formula & theory & remark & reaction energy (each species adsorbed separately) [eV] \\
\hline
the reaction Al(CH3)I* → Al(CH3)* + I* on Mo(110) & optB88-vdW//rev-vdW-DF2 & this method puts whole depositions too far uphill; an adsorbate has partly split; a pose with a barely broken bond is lower & -0.31 \\
CHCHCHCHCH* + O* → CHCHCHCHC* + OH* step on the (0001) surface of Ru & rev-vdW-DF2 & not checked against measurements & 0.25 \\